DFT results

1. stannite copper cadmium germanium selenide: LDA reflectivity at 589 nm 27.12 %, optical constant n at 589 nm 2.927, extinction coefficient κ (λ = 589 nm) 0.802, optical constant n at 193 nm 2.031, extinction coefficient κ (λ = 193 nm) 2.074
2. monoclinic AlCo2IrY2 (space group C2/m): r2SCAN reflectivity at 589 nm 55.80 %, optical constant n at 589 nm 3.059, extinction coefficient κ (λ = 589 nm) 3.348, optical constant n at 193 nm 1.308, extinction coefficient κ (λ = 193 nm) 1.716